the gas-phase reaction LiCl → Li + Cl was studied in PBE0-D3(BJ), where its reactant Li-Cl distance to the leaving group equals 2.022 Å, its Wiberg-Mayer bond order to the leaving group (total) equals 0.30, its relaxed force constant of the bond that breaks equals 141 N/m, its QTAIM charge of the leaving ligand in the reactant equals -0.92 e and its electronic dissociation energy to unrelaxed fragments equals 454 kJ mol⁻¹.